DFT results

the aqueous reaction SiF3(CH2NH2) + H2O → CH3(NH2) + SiF3(OH), undissociated molecules at 1 mol/L in pure water, no explicit solvent by r2SCAN-D4/SMD//B3LYP-D4 (remark: checked against only a few measurements) → G(products) − G(reactants) at 25 °C -109.8 kJ mol⁻¹